First-principles data

antiperovskite La3AlC; LAK; calculated band gap: 0.00 eV